Within r²SCAN, a (100)-oriented surface of Rb2ZrO(P2O7) (Pnma, no. 62) is found to have an E_ads(H) with this run's functional of 2.53 eV.
The (112) surface of AgCu2AsTe4 (I-42m) was studied in r2SCAN+rVV10, where its E_ads(H) with this run's functional equals -0.35 eV.